First-principles data

Crystal; Symmetry; Method; Effective valence band density of states (300 K) [per cm³]; Energy separation to the next valence band of the same spin [eV]; Absolute energy difference between the majority- and minority-spin VBMs [eV]
Cs2NaFeC6N6; P21/c, No. 14; r2SCAN; 5.7e+20; 0.00; 0.60
NaIn2TiI6; P1; r2SCAN+U+rVV10; 1.3e+20; 0.11; 0.12
FeTeBr7; P1, No. 1; r2SCAN+U+rVV10; 2.4e+20; 0.01; 0.04
europium yttrium tantalum oxide EuY2TaO7; Cmcm, No. 63; r2SCAN; 5.6e+19; 0.18; 0.50
K4CrO4; P-1; r2SCAN+U; 6.1e+20; 0.00; 2.08
Cu3P2O8; P21/c, No. 14; r2SCAN; 1e+21; 0.00; 0.01
Na2UBr6; P-3m1; r2SCAN+U; 8.5e+20; 0.00; 0.70
Na6Cu9(PO4)8; P-1; r2SCAN; 9.6e+19; 0.24; 0.30
Ce2O2Te; I4/mmm, No. 139; r2SCAN; 1.2e+20; 0.22; 1.51
lanthanum magnesium iron oxide LaMgFe2O6; P1, No. 1; r2SCAN+U; 3.8e+19; 0.07; 0.19
vanadium oxide VO2; C2/m, No. 12; r2SCAN+U; 2.6e+19; 1.14; 1.94
lithium rhodium oxide Li6Rh2O7; P-1, No. 2; r2SCAN; 7.4e+19; 0.25; 0.25
BaBeUS4; P21/m; r2SCAN; 1.6e+20; 0.00; 0.31
Co3TeO8; P63mc; r2SCAN+U; 5.2e+20; 0.00; 0.28
rubidium bismuth copper chloride RbBiCuCl6; C2, No. 5; r2SCAN+rVV10; 4.7e+20; 0.01; 0.04
UCs2Br2Cl4; I4/mmm, No. 139; r2SCAN+U; 1.9e+21; 0.00; 1.03